First-principles data

interstitial C defect in the near-interface region of a SiO2/4H-SiC(1-100) stack, 0.9 Å into the 4H-SiC from interface 1, bonded to 3 C at charge +2, bonded to 3 C + 1 Si at charge -2 | TASK (remark: one site in one model; includes a wider rearrangement of the stack; the defect moves or rebonds away from this site; the same calculation in HSE06 missed its lab check) | +2/+1 CTL referenced to the 4H-SiC VBM: 0.21 eV | +1/0 CTL referenced to the 4H-SiC VBM: 1.55 eV | 0/-1 CTL referenced to the 4H-SiC VBM: 2.68 eV